Calculations on the band of the O-H stretch of OH bonded to Si (2 modes per cell) at the reacting site before the step O-H* + SiMe2(NMe2)2 → O-SiMe(NMe2)2* + CH4 on α-cristobalite SiO2(101) with 4.9 single silanols per nm² (1.6 nm² cell) with PBEsol yield a mean bond length ⟨r⟩ of the stretching bonds of 0.979 Å. Calculations on the band of the Si-H stretch of SiH bonded to Ge and two Si (one mode per cell) at the reacting site before the step Cl* + H* → HCl(g) (at two bonded surface atoms (Si-Cl and Ge-H)) on H-terminated Si(110) (apart from the reaction site) (1.3 nm² cell) with rev-vdW-DF2 yield a mean bond length ⟨r⟩ of the stretching bonds of 1.506 Å.